Computed values

We ran HSE06 hybrid DFT on a neutral Cu vacancy in SrCuInSe3 in P21/m (24-atom cell, from the pure elements) (remark: doubtful: it includes the strain energy of another functional's geometry) and found that its formation energy is 1.10 eV.
When neutral Ga_Sb in hexagonal Ga3Sc10Sb3 in P-62m, hexagonal (simulation box of 32 atoms) is calculated with r2SCAN meta-GGA, the density of states within about 0.4 eV of the Fermi level is 0.684 states/eV per atom.